Computed values

- wurtzite gallium nitride, vacancy on the gallium sublattice neighboring a scandium-for-gallium substitution (VGa–ScGa), charge -2, spin 1/2, about C1 symmetry, nucleus: N with 3 Ga at 1.92 to 1.93 Å, with the most spin: DFT-HSE06 principal ¹⁴N hyperfine value (smallest in size) -0.73 MHz, principal ¹⁴N hyperfine value (middle in size) -0.80 MHz, principal ¹⁴N hyperfine value (largest in size) 116 MHz, core-polarization part of the isotropic ¹⁴N hyperfine coupling -39.6 MHz
- w-aluminum nitride, hafnium-for-aluminum substitution (HfAl), charge -1, spin 1, about Cs symmetry, nucleus: N with 4 Al at 1.84 to 1.91 Å, 3.53 Å from the atom with the most spin: DFT-HSE06 (remark: the ground state is unsure) principal ¹⁴N hyperfine value (smallest in size) 24.8 MHz, principal ¹⁴N hyperfine value (middle in size) 25.1 MHz, principal ¹⁴N hyperfine value (largest in size) 29.9 MHz, core-polarization part of the isotropic ¹⁴N hyperfine coupling -1.27 MHz